Simulation summary

According to r2SCAN+rVV10, the band of the C-C stretch of CH3 bonded to C (mixed with the rock of CH3 bonded to C; the 2nd highest in wavenumber of 3 such; 2 modes per cell) at the reacting site after the step N-H* + Mo(NtBu)2(NMe2)2 → N-Mo(NtBu)2(NMe2)* + HNMe2 on β-Si3N4(0001) (NH2: 6.0 nm⁻², NH: 6.0 nm⁻²) (cell area 1.5 nm²) (remark: the product may have lower forms) has a mean length of the stretching bonds of 1.534 Å, a Cartesian force constant between the bond's two atoms (along the bond) of 15.8 eV/Å² and a share of the named motion in the band of 46 %.
At the PBEsol level, the band of the Mo-C stretch of C bonded to Mo and O (one mode per cell) at the reacting site after the step Mo(CO)6 → Mo(CO)5* + CO on OH-terminated α-cristobalite SiO2(101) with 4.9 single Si-OH groups per nm² (cell area 1.6 nm²) (remark: the product may have lower forms) shows a mean length of the stretching bonds of 1.955 Å.
At the r2SCAN+rVV10 level, the band of the symmetric Ru-Ti stretch of Ti bonded to two Cl and four Ru (mixed with the symmetric Ti-Cl stretch of Cl bonded to Ru and Ti; one mode per cell) at the reacting site after the step TiCl3* → TiCl2* + Cl* (earlier: TiCl4 dissociates at its bond to Cl) on bare Ru(0001) surface (cell area 1.0 nm²) (remark: the product may have lower forms) shows a mean length of the stretching bonds of 2.438 Å, a Cartesian force constant between the bond's two atoms (along the bond) of 4.4 eV/Å² and a share of the named motion in the band of 35 %.
At the rev-vdW-DF2 level, the band of the antisymmetric C-H stretch of CH3 bonded to three Mo (the higher in wavenumber of 2 such; one mode per cell) at the reacting site after the step AlMe3 → AlMe2* + Me* on bare Mo(110) (1.1 nm² cell) (remark: the product may have lower forms) shows a mean length of the stretching bonds of 1.123 Å.
According to r2SCAN+rVV10, the band of the C-C stretch of CH3 bonded to C (mixed with the wag of SiH2 bonded to N and O; the lower in wavenumber of 2 such; 2 modes per cell) at the reacting site before the step O-H* + O-SiH2(NEt2)* → (O)2SiH2* + HNEt2 (earlier: SiH2(NEt2)2 binds at O-H and loses NEt2 as HNEt2) on amorphous InGaZnO4 with 6.9 OH/nm² (cell area 1.2 nm²) (remark: one small patch, and a learned potential made the glass) has a mean length of the stretching bonds of 1.521 Å, a Cartesian force constant between the bond's two atoms (along the bond) of 18.3 eV/Å² and a share of the named motion in the band of 25 %.
At the rev-vdW-DF2 level, the band of the Si-H stretch of SiH bonded to three Si (one mode per cell) beside the reacting site before the step H2O(g) → OH* + H* (at two bonded surface atoms (bare Si and bare Si)) on otherwise H-passivated (110) surface of Si (cell area 1.3 nm²) shows a mean length of the stretching bonds of 1.509 Å.
According to PBEsol, the band of the antisymmetric Ti-N stretch of N bonded to Mo and five Ti (the lower in wavenumber of 2 such; one mode per cell) at the reacting site after the step MoO2Cl2 → MoO2Cl* + Cl* on adsorbate-free TiN(100) (cell area 1.2 nm²) (remark: the product may have lower forms) has a mean length of the stretching bonds of 2.151 Å.
According to rev-vdW-DF2, the band of the O-H stretch of hydrogen-bonded OH bonded to two Hf (the higher in wavenumber of 2 such; one mode per cell) at the reacting site after the step O-H* + MoOCl4 → O-MoOCl3* + HCl on hydroxyl-terminated monoclinic HfO2(-111) with 2.3 terminal and 2.3 bridged OH per nm² (cell area 1.3 nm²) (remark: other bonds also changed, which the equation doesn't show; the product may have lower forms) has a mean length of the stretching bonds of 0.996 Å.
According to r2SCAN+rVV10, the band of the antisymmetric C-H stretch of CH3 bonded to Al (2 modes per cell) at the reacting site before the step Cl* + AlMe2* → AlMe2Cl (earlier: AlMe2Cl monomer dissociates at its bond to Cl) on bare Ir(111) (1.0 nm² cell) has a mean length of the stretching bonds of 1.094 Å and a Cartesian force constant between the bond's two atoms (along the bond) of 30.1 eV/Å².
According to rev-vdW-DF2, the band of the Hf-Cl stretch of Cl bonded to Hf (one mode per cell) at the reacting site after the step O-H* + HfCl4 → O-HfCl3* + HCl on amorphous Al2O3 with 7.2 OH/nm² (cell area 1.1 nm²) (remark: one small patch, and a learned potential made the glass; other bonds also changed, which the equation doesn't show; the product may have lower forms) has a mean length of the stretching bonds of 2.364 Å.
According to rev-vdW-DF2, the band of the Mo-O stretch of O bonded to Mo and Ti (one mode per cell) at the reacting site after the step MoO2Cl2 → MoO2Cl* + Cl* on bare anatase TiO2(101) (1.2 nm² cell) (remark: the product may have lower forms) has a mean length of the stretching bonds of 1.758 Å.
According to r2SCAN+rVV10, the band of the symmetric P-H stretch of PH2 bonded to Si (one mode per cell) at the reacting site after the step PH3(g) → PH2* + H* (at the two atoms of one dimer (bare Si and bare Si)) on 2×1 reconstruction of clean Si0.25Ge0.75(001) (cell area 2.5 nm²) (remark: the product may have lower forms) has a mean length of the stretching bonds of 1.424 Å and a Cartesian force constant between the bond's two atoms (along the bond) of 19.4 eV/Å².